monoclinic LaYO3 (space group P2_1/m) / GGA-PBEsol / lattice parameter a: 5.858 Å / b: 3.757 Å / length of lattice vector c: 6.618 Å / crystal density: 6.290 g/cc / ⟨dNN⟩: 2.273 Å / β (conventional cell): 90.67 °
hexagonal NbMo3N4 (space group P-6m2), P-6m2 ordered phase, 6% dissimilar pairs / MACE-MPA-0 (machine-learned potential) / configurational energy (P-3m1 ordering taken as zero): -2.822 meV per atom
trigonal TiW5N6 (space group P-31m) / PET-OMat-S (machine-learned potential) / atomic volume: 10.1 Å^3/atom
orthorhombic MnNiSSe (space group Pmc2_1), uniaxial strain ε = -0.5% along [100] / GGA-PBEsol / total magnetic moment per atom: 0.75 Bohr magnetons per atom
In2TeS (space group P2/m) / PET-MAD-S 1.6 (machine-learned potential) (remark: doubtful: it relaxed to a cell whose proportions differ from the given one's by over 8%) / atomic volume: 27.3 Å^3/atom
trigonal ScTaInC (space group P3m1), P3m1 ordered phase, 17% dissimilar pairs / SevenNet-l3i5 (machine-learned potential) / atomic volume: 16.9 Å^3/atom
orthorhombic TiNbO4 (space group Cmmm), uniaxial strain ε = +3% along [001] / GGA-PBE / theoretical VBM–CBM gap: 0.00 eV
monoclinic ordered Ta0.5Nb0.5Bi (space group Pc) / GGA-PBEsol / crystal density: 12.85 g/cc / ⟨dNN⟩: 2.847 Å / lattice parameter a: 5.380 Å / b: 5.380 Å / length of lattice vector c: 6.736 Å / β (conventional cell): 113.5 °
NbS2, sheet, on the lattice of VS2 / LDA / N(E) within ~0.2 eV of EF: 0.810 states/eV per atom
monoclinic LuScTa2O8 (space group Cm), uniaxial strain ε = -3% along [100] / r²SCAN / longest Lu bond length in the first coordination shell: 2.438 Å / mean transverse strain ε_trans: 0.889 %
wurtzite CuCl (space group P6_3mc) / GLLB-SC / theoretical minimum vertical band gap: 2.533 eV [experiment: CuCl (F-43m): band gap = 3.4 eV (direct)]
tetragonal BaCaVO4 (space group I4mm), cell parameters taken from SrCaVO4 / GGA-PBE / total magnetic moment per atom: 0.12 Bohr magnetons per atom
WHf3O8 (space group Cmmm) / GGA-PBEsol (remark: doubtful) / formation energy: -3.08 eV per atom
trigonal ordered In0.5Ga0.5N (space group P3m1), biaxially strained by -2% in the (0001) plane / GGA-PBEsol (remark: without LO-TO splitting) / maximum zone-center phonon frequency (no LO-TO splitting): 667 cm⁻¹
AlIn2GaO6 (space group R3) / GGA-PBE / effective mass of electrons: 0.22 m₀
Be2HfCo (space group Fm-3m) / MACE-MPA-0 (machine-learned potential) / atomic volume: 12.0 Å^3/atom